Computed values

Calculations on the step along [010] on the (100) surface of W (tungsten) [No. 229] (no reconstruction, monolayer-high, from the (901) vicinal surface with 14.2 Å wide terraces) with DFT-PBEsol (remark: rough, as it depends on the slab's thickness; such dipoles came out smaller than the few measured ones) yield a step dipole moment per repeat unit (positive when it reduces the work function) of 0.041 D.